Calculated properties

crystal; system; method; remark; result
indium zinc oxide (amorphous, 1 In per 3 Zn); O atom (neighbours Zn at 1.92 Å (which has 4 O), Zn at 1.93 Å (4 O), Zn at 1.96 Å (4 O), Zn at 2.02 Å (5 O)), no defects, quench #1, broadening = 1 eV, energy calibrated to expt. ZnO peak; LAK with a full core hole on r2SCAN geometries; "not checked against measurements; a learned potential made the glass"; "peak absorption cross section at the oxygen K edge (1st peak out of 3) 0.90 Mb; σ_peak (O K-edge, 2nd of 3 peaks) 0.90 Mb; peak absorption cross section σ_peak at the oxygen K edge (3rd peak out of 3) 0.73 Mb"
melt-quenched amorphous InGaZnO4 (quench rate 3 K/ps); "O atom (neighbours Ga at 1.88 Å (which has 4 O), Ga at 1.89 Å (3 O), Ga at 1.92 Å (4 O); 3.01 Å from the defect) at an O vacancy (charge 0; the missing O was bonded to 1 In and 2 Ga; nearest metals Ga at 1.7 Å, In at 1.9 Å, Ga at 2.4 Å, In at 3.3 Å and Ga at 3.4 Å), 1 eV broadening, energies calibrated against the measured ZnO peak"; r2SCAN with a full core hole; "not checked against measurements; a learned potential made the glass"; "peak absorption cross section at the oxygen K edge (1st peak out of 3) 1.08 Mb; σ_peak (O K-edge, 2nd of 3 peaks) 0.96 Mb; peak absorption cross section σ_peak at the oxygen K edge (3rd peak out of 3) 0.97 Mb"
amorphous indium gallium zinc oxide with an atomic ratio of In:Ga:Zn = 3:1:1; O atom (neighbours Ga at 1.81 Å (which has 4 O), In at 2.08 Å (6 O), In at 2.17 Å (5 O)), no defects, quench #4, broadening = 1 eV, energy calibrated to expt. ZnO peak; r2SCAN with half a core hole; "not checked against measurements; a learned potential made the glass"; "peak absorption cross section at the oxygen K edge (1st peak out of 3) 0.93 Mb; σ_peak (O K-edge, 2nd of 3 peaks) 0.94 Mb; peak absorption cross section σ_peak at the oxygen K edge (3rd peak out of 3) 0.78 Mb"
amorphous indium gallium zinc oxide with an atomic ratio of In:Ga:Zn = 5:1:3; O atom (neighbours Zn at 1.91 Å (which has 4 O), Zn at 1.99 Å (5 O), In at 2.13 Å (5 O), Zn at 2.35 Å (5 O)), no defects, quench #2, broadening = 1 eV, energy calibrated to expt. ZnO peak; LAK with a full core hole on r2SCAN geometries; "not checked against measurements; a learned potential made the glass"; σ_peak of the O K-edge absorption (single peak) 1.01 Mb
amorphous indium gallium zinc oxide with an atomic ratio of In:Ga:Zn = 2:1:2; O atom (neighbours Zn at 1.91 Å (which has 4 O), Zn at 2.08 Å (4 O), In at 2.09 Å (5 O), In at 2.22 Å (5 O)), no defects, quench #3, broadening = 1 eV, energy calibrated to expt. ZnO peak; r2SCAN with half a core hole; "not checked against measurements; a learned potential made the glass"; "peak absorption cross section at the oxygen K edge (1st peak out of 3) 1.01 Mb; σ_peak (O K-edge, 2nd of 3 peaks) 1.05 Mb; peak absorption cross section σ_peak at the oxygen K edge (3rd peak out of 3) 0.67 Mb"
amorphous indium gallium zinc oxide with an atomic ratio of In:Ga:Zn = 1:1:2; O atom (neighbours Ga at 1.84 Å (which has 4 O), Ga at 1.89 Å (5 O), Zn at 1.92 Å (5 O)), no defects, quench #2, broadening = 1 eV, energy calibrated to expt. ZnO peak; r2SCAN with half a core hole; "not checked against measurements; a learned potential made the glass"; "peak absorption cross section at the oxygen K edge (1st peak out of 2) 0.93 Mb; σ_peak (O K-edge, 2nd of 2 peaks) 1.36 Mb"
indium zinc oxide (amorphous, 1 In per 1 Zn); O atom (neighbours Zn at 1.93 Å (which has 5 O), Zn at 1.98 Å (4 O), Zn at 2.01 Å (4 O), In at 2.25 Å (6 O)), no defects, quench #3, broadening = 1 eV, energy calibrated to expt. ZnO peak; r2SCAN with a full core hole; "not checked against measurements; a learned potential made the glass"; "peak absorption cross section at the oxygen K edge (1st peak out of 3) 0.95 Mb; σ_peak (O K-edge, 2nd of 3 peaks) 0.97 Mb; peak absorption cross section σ_peak at the oxygen K edge (3rd peak out of 3) 0.42 Mb"
amorphous indium gallium zinc oxide with an atomic ratio of In:Ga:Zn = 5:1:6; O atom (neighbours Ga at 1.91 Å (which has 5 O), Zn at 1.94 Å (4 O), In at 2.08 Å (5 O)), no defects, quench #2, broadening = 1 eV, energy calibrated to expt. ZnO peak; r2SCAN with a full core hole; "not checked against measurements; a learned potential made the glass"; "peak absorption cross section at the oxygen K edge (1st peak out of 3) 0.89 Mb; σ_peak (O K-edge, 2nd of 3 peaks) 0.81 Mb; peak absorption cross section σ_peak at the oxygen K edge (3rd peak out of 3) 0.36 Mb"
amorphous indium gallium zinc oxide with an atomic ratio of In:Ga:Zn = 1:3:2; "O atom (neighbours Ga at 1.85 Å (which has 4 O), Ga at 1.85 Å (4 O), Zn at 1.89 Å (3 O); 2.84 Å from the defect) at an O vacancy (charge 0; the missing O was bonded to 2 Ga and 1 Zn; nearest metals Ga at 1.5 Å, Ga at 1.8 Å, Zn at 2.7 Å, Ga at 3.4 Å and Zn at 3.5 Å), 1 eV broadening, energies calibrated against the measured ZnO peak"; r2SCAN with half a core hole; "not checked against measurements; a learned potential made the glass"; "peak absorption cross section at the oxygen K edge (1st peak out of 3) 1.21 Mb; σ_peak (O K-edge, 2nd of 3 peaks) 1.46 Mb; peak absorption cross section σ_peak at the oxygen K edge (3rd peak out of 3) 0.75 Mb"
amorphous indium gallium zinc oxide with an atomic ratio of In:Ga:Zn = 10:1:1; "O atom (neighbours In at 2.08 Å (which has 6 O), In at 2.18 Å (6 O), In at 2.26 Å (6 O), In at 2.63 Å (5 O); 2.6 Å from the defect) at an O vacancy (charge 0; the missing O was bonded to 2 In and 1 Zn; nearest metals In at 1.7 Å, In at 1.9 Å, Zn at 2.1 Å, In at 3.4 Å and In at 3.5 Å), 1 eV broadening, energies calibrated against the measured ZnO peak"; r2SCAN with half a core hole; "not checked against measurements; a learned potential made the glass; it may ionize in a larger cell"; "peak absorption cross section at the oxygen K edge (1st peak out of 3) 1.23 Mb; σ_peak (O K-edge, 2nd of 3 peaks) 0.87 Mb; peak absorption cross section σ_peak at the oxygen K edge (3rd peak out of 3) 0.48 Mb"
amorphous indium gallium zinc oxide with an atomic ratio of In:Ga:Zn = 1:2:1; O atom (neighbours Ga at 1.87 Å (which has 5 O), Ga at 1.88 Å (5 O), Zn at 2.01 Å (5 O)), no defects, quench #1, broadening = 1 eV, energy calibrated to expt. ZnO peak; r2SCAN with half a core hole; "not checked against measurements; a learned potential made the glass"; "peak absorption cross section at the oxygen K edge (1st peak out of 4) 0.81 Mb; σ_peak (O K-edge, 2nd of 4 peaks) 0.76 Mb; peak absorption cross section σ_peak at the oxygen K edge (3rd peak out of 4) 1.23 Mb; O K-edge absorption cross section at the 4th of 4 peaks 0.71 Mb"
amorphous Ga2O3; mean spectrum of 32 random O atoms, defect-free, 1 eV broadening, energy scale calibrated to ZnO's measured peak; r2SCAN with half a core hole; "not checked against measurements; a learned potential made the glass"; "peak absorption cross section at the oxygen K edge (1st peak out of 2) 1.00 Mb; σ_peak (O K-edge, 2nd of 2 peaks) 0.98 Mb"
amorphous indium gallium zinc oxide with an atomic ratio of In:Ga:Zn = 4:2:3; "O atom (of a hydroxyl; neighbours Zn at 1.89 Å (which has 4 O), Zn at 1.93 Å (4 O); H at 0.977 Å; 0.98 Å from the defect) at interstitial H (charge +1; as a hydroxyl; nearest metals Zn at 2.4 Å, Zn at 2.5 Å, Zn at 2.6 Å, In at 2.8 Å and In at 3.6 Å), 1 eV broadening, energies calibrated against the measured ZnO peak"; r2SCAN with a full core hole; "not checked against measurements; a learned potential made the glass; includes a lasting rearrangement of the glass"; "peak absorption cross section at the oxygen K edge (1st peak out of 2) 1.41 Mb; σ_peak (O K-edge, 2nd of 2 peaks) 0.48 Mb"
a-In2O3; O atom (neighbours In at 2.04 Å (which has 5 O), In at 2.06 Å (6 O), In at 2.06 Å (5 O)), no defects, quench #2, broadening = 1 eV, energy calibrated to expt. ZnO peak; LAK with a full core hole on r2SCAN geometries; "not checked against measurements; a learned potential made the glass"; "peak absorption cross section at the oxygen K edge (1st peak out of 3) 0.67 Mb; σ_peak (O K-edge, 2nd of 3 peaks) 0.88 Mb; peak absorption cross section σ_peak at the oxygen K edge (3rd peak out of 3) 0.91 Mb"
indium gallium oxide (amorphous, 3 In per 1 Ga); O atom (neighbours In at 2.13 Å (which has 6 O), In at 2.16 Å (6 O), In at 2.16 Å (6 O), In at 2.18 Å (6 O)), no defects, quench #1, broadening = 1 eV, energy calibrated to expt. ZnO peak; r2SCAN with a full core hole; "not checked against measurements; a learned potential made the glass"; "peak absorption cross section at the oxygen K edge (1st peak out of 2) 1.28 Mb; σ_peak (O K-edge, 2nd of 2 peaks) 0.97 Mb"
amorphous In-Ga-Zn oxide (In:Ga:Zn = 3:1:2); "O atom (neighbours Ga at 1.89 Å (which has 4 O), Ga at 1.90 Å (3 O), Zn at 2.05 Å (4 O), Zn at 2.37 Å (4 O); 2.36 Å from the defect) at an O vacancy (charge 0; the missing O was bonded to 1 In, 1 Ga and 2 Zn; nearest metals Ga at 1.7 Å, In at 1.9 Å, Zn at 2.4 Å, Zn at 2.9 Å and Zn at 2.9 Å), 1 eV broadening, energy scale calibrated to ZnO's measured peak"; LAK with a full core hole on r2SCAN geometries; "not checked against measurements; a learned potential made the glass; includes a lasting rearrangement of the glass"; "peak absorption cross section at the oxygen K edge (1st peak out of 3) 1.23 Mb; σ_peak (O K-edge, 2nd of 3 peaks) 0.97 Mb; peak absorption cross section σ_peak at the oxygen K edge (3rd peak out of 3) 0.38 Mb"
amorphous indium gallium zinc oxide with an atomic ratio of In:Ga:Zn = 2:2:1; mean spectrum of 8 random O atoms, no defects, quench #1, broadening = 1 eV, energy calibrated to expt. ZnO peak; r2SCAN with a full core hole; "not checked against measurements; a learned potential made the glass"; "peak absorption cross section at the oxygen K edge (1st peak out of 2) 1.00 Mb; σ_peak (O K-edge, 2nd of 2 peaks) 0.89 Mb"
indium gallium oxide (amorphous, 1 In per 1 Ga); O atom (neighbours Ga at 1.86 Å (which has 4 O), In at 2.11 Å (5 O), In at 2.17 Å (5 O)), no defects, quench #2, broadening = 1 eV, energy calibrated to expt. ZnO peak; r2SCAN with half a core hole; "not checked against measurements; a learned potential made the glass"; "peak absorption cross section at the oxygen K edge (1st peak out of 3) 0.93 Mb; σ_peak (O K-edge, 2nd of 3 peaks) 1.02 Mb; peak absorption cross section σ_peak at the oxygen K edge (3rd peak out of 3) 0.44 Mb"
amorphous In-Ga-Zn oxide (In:Ga:Zn = 2:1:1); O atom (neighbours Zn at 1.94 Å (which has 4 O), In at 2.07 Å (5 O), In at 2.19 Å (6 O), Ga at 2.32 Å (5 O)), defect-free, quenched sample 1, 1 eV broadening, energy scale calibrated to ZnO's measured peak; LAK with a full core hole on r2SCAN geometries; "not checked against measurements; a learned potential made the glass"; "peak absorption cross section at the oxygen K edge (1st peak out of 3) 0.93 Mb; σ_peak (O K-edge, 2nd of 3 peaks) 0.72 Mb; peak absorption cross section σ_peak at the oxygen K edge (3rd peak out of 3) 0.62 Mb"
amorphous indium gallium zinc oxide with an atomic ratio of In:Ga:Zn = 4:1:1; O atom (neighbours Zn at 2.05 Å (which has 6 O), In at 2.11 Å (5 O), In at 2.15 Å (5 O), In at 2.25 Å (6 O)), no defects, quench #1, broadening = 1 eV, energy calibrated to expt. ZnO peak; r2SCAN with half a core hole; "not checked against measurements; a learned potential made the glass"; "peak absorption cross section at the oxygen K edge (1st peak out of 3) 1.02 Mb; σ_peak (O K-edge, 2nd of 3 peaks) 0.93 Mb; peak absorption cross section σ_peak at the oxygen K edge (3rd peak out of 3) 0.98 Mb"
amorphous indium gallium zinc oxide with an atomic ratio of In:Ga:Zn = 1:1:4; "O atom (neighbours Ga at 1.86 Å (which has 4 O), Zn at 2.07 Å (4 O), Zn at 2.09 Å (4 O), In at 2.19 Å (5 O); 2.15 Å from the defect) at an O vacancy (charge 0; the missing O was bonded to 1 In, 1 Ga and 1 Zn; nearest metals In at 1.9 Å, Zn at 2.0 Å, Ga at 2.0 Å, Zn at 3.2 Å and Zn at 3.3 Å), 1 eV broadening, energies calibrated against the measured ZnO peak"; r2SCAN with half a core hole; "not checked against measurements; a learned potential made the glass; it may ionize in a larger cell"; "peak absorption cross section at the oxygen K edge (1st peak out of 3) 1.17 Mb; σ_peak (O K-edge, 2nd of 3 peaks) 0.72 Mb; peak absorption cross section σ_peak at the oxygen K edge (3rd peak out of 3) 0.79 Mb"
amorphous In-Ga-Zn oxide (In:Ga:Zn = 1:3:6); "O atom (neighbours Ga at 1.90 Å (which has 4 O), Zn at 1.96 Å (3 O), Zn at 2.03 Å (5 O), Zn at 2.07 Å (3 O); 2.93 Å from the defect) at an O vacancy (charge 0; the missing O was bonded to 1 Ga and 3 Zn; nearest metals Ga at 1.6 Å, Zn at 1.6 Å, Zn at 1.9 Å, Zn at 2.5 Å and Zn at 3.3 Å), 1 eV broadening, energy scale calibrated to ZnO's measured peak"; LAK with a full core hole on r2SCAN geometries; "not checked against measurements; a learned potential made the glass"; "peak absorption cross section at the oxygen K edge (1st peak out of 3) 1.13 Mb; σ_peak (O K-edge, 2nd of 3 peaks) 0.97 Mb; peak absorption cross section σ_peak at the oxygen K edge (3rd peak out of 3) 0.57 Mb"